{"compound": "Fe2Mn5", "space_group": "C2/c", "method": "PET-OMat-S (machine-learned potential)", "formation energy [eV per atom]": 0.0}
{"compound": "InZn3Ca2", "space_group": "Cm", "method": "HSE06", "remark": "doubtful: it includes the strain energy of another functional's geometry", "formation energy [eV per atom]": -0.3}